First-principles data

- PaY$_2$Li$_2$Se$_6$ (C2/m): r2SCAN+rVV10 electron effective mass at 11° from [10$\bar{1}$] 0.60 m0, effective mass of electrons along the crystallographic b axis 0.73 m0, electron effective mass at 9° from [101] 0.79 m0
- Pb$_2$RaSe$_3$ (Immm): r2SCAN+rVV10 effective mass of electrons along the crystallographic b axis 0.098 m0, m$_e$* along a 0.75 m0, electron effective mass along c 1.3 m0
- LaBaAs$_2$Se$_6$ (P2$_1$/c): r2SCAN+rVV10 effective electron mass at 3° to the a* axis 0.32 m0, m$_e$* (3° from [001]) 1.8 m0, effective mass of electrons along the crystallographic b axis 4.8 m0
- beta-platinic oxide (Pnnm): r2SCAN m$_e$* along a 1.4 m0, electron effective mass along c 2.1 m0, effective mass of electrons along the crystallographic b axis 2.8 m0